amorphous Si2N2O with 1.7 NH2, 3.4 OH and 3.4 NH per nm², band of the Si-O stretch of OH bonded to Si (the higher in wavenumber of 2 such; 3 modes per cell), 1.2 nm² cell by rev-vdW-DF2 (remark: one small patch, and a learned potential made the glass) => average length of the bonds undergoing the stretching vibration 1.640 angstrom
Ta(110) (clean surface), ordered monolayer of the thiol C11H22S (R-SH → RS* + ½ H2, R = undec-10-enyl), Γ = 5.21 molecules nm⁻², 2/cell by r2SCAN+rVV10 on rev-vdW-DF2 geometries (remark: this kind of calculation missed its lab check; such changes were mostly too negative) => work function shift ΔΦ on coating -2.39 eV
an O vacancy near the interface of amorphous HfO2 on monolayer WSe2, 2.5 Å into the amorphous HfO2 from interface 1, at a site bonded to 3 Hf by HSE06+D3(BJ) (remark: one site in one model; one charge is only metastable; the defect moves or rebonds away from this site; a lower structure may be missing; this method missed its lab check; includes rebonding) => ΔQ between the relaxed geometries of charge states +2 and 0 21.0 amu^½ Å
diamond cubic Si (space group Fd-3m), Pd on Si's site by DD-RSH-CAM => most positive stable charge 1 e
amorphous oxide with a metal composition of In:Ga:Zn = 1:1:2, Zn atom (neighbours O at 1.88, 1.89 and 1.95 Å; nearest metal Ga at 2.95 Å; 2.3 Å from the defect) at an O vacancy (charge +2; the missing O was bonded to 1 Ga and 3 Zn; nearest metals Zn at 2.2 Å, Zn at 2.3 Å, Zn at 2.3 Å, Ga at 2.7 Å and Zn at 3.2 Å) by HSE06 on r2SCAN geometries (remark: such values missed their lab check; a learned potential made the glass) => ⁶⁷Zn quadrupole coupling constant (C_Q) 53.9 MHz, EFG tensor asymmetry 0.18
W (space group Im-3m, cubic), freestanding 1.12 nm (110) film, thickness: 5 atomic layers, top-side adsorbate: ordered F at 7 atoms/nm², temperature: 300 K, transport direction: [001] by PBEsol on rescaled r2SCAN geometries (remark: not checked against measurements) => ballistic electrical conductance per unit transverse length 14.3 G₀/nm, specific ballistic conductance Gb/A 0.994 ×10¹⁵ S/m², ballistic G/A as a fraction of the bulk value 1.00, fraction of bulk conductivity at the same constant scattering time 0.775, G_bal/G_bal,clean along the same crystal direction 0.775
gaseous C6H5F, name: fluorobenzene by binary-encounter-Bethe (BEB) theory on G0W0 levels//ωB97X-D3(BJ) (remark: not checked against measurements) => peak position of the electron-impact ionization cross section 80 eV
amorphous oxide with a metal composition of In:Ga:Zn = 1:4:1, O atom (bonded to 2 Ga and 1 Zn; 2.67 Å from the defect) at interstitial H (charge -1; as H on metal; nearest metals Ga at 1.6 Å, Ga at 2.1 Å, In at 3.1 Å, Ga at 3.3 Å and Ga at 3.4 Å) by r2SCAN meta-GGA (remark: such values missed their lab check; a learned potential made the glass; usually not the lowest form at this charge; includes a lasting rearrangement of the glass) => ¹⁷O C_Q 5.91 MHz, EFG tensor asymmetry 0.20
amorphous oxide with a metal composition of In:Ga:Zn = 3:1:2, O atom (bonded to 3 In and 1 Ga; 2.98 Å from the defect) at interstitial H (charge -1; as a hydroxyl; nearest metals Ga at 2.3 Å, Zn at 2.6 Å, In at 2.7 Å, Ga at 2.8 Å and In at 2.8 Å) by r2SCAN meta-GGA (remark: such values missed their lab check; a learned potential made the glass; it may ionize in a larger cell; metals trap two of the electrons, and in HSE06 such forms are almost never as stable as charge +1) => ¹⁷O C_Q 3.64 MHz, EFG tensor asymmetry 0.16
ZnS (space group F-43m), in tension along [111], other stresses relaxed by r2SCAN meta-GGA => transverse strain along [1-10] at 13.8% tensile strain -2.0 %, transverse strain along [1-10] at 15% tensile strain -1.9 %, transverse strain along [1-10] at 17.5% tensile strain -1.5 %
a-InZnO (In:Zn = 1:2), Zn atom (bonded to 4 O at 1.92 to 2.04 Å), defect-free, melt-quenched sample 5 by HSE06 on r2SCAN geometries (remark: such values missed their lab check; a learned potential made the glass) => ⁶⁷Zn quadrupole coupling constant (C_Q) 20.0 MHz
a free-standing (001) film of 6 cation layers cut from antipolar orthorhombic (Pbca) Hf0.5Zr0.5O2, indexed on a 10.0 × 5.2 × 5.1 Å cell, Hf and Zr in alternate planes, bare, doped with 2 La for Hf and 1 O vacancy per 53 Å² cell, dopants in the second cation layer by r2SCAN on r2SCAN+rVV10 geometries (remark: not checked against measurements) => solution energy (hexagonal La2O3 consumed, monoclinic HfO2 formed) -0.292 eV per La, E_vac offset change vs. undoped film (dopant-side face − far face) 1.29 eV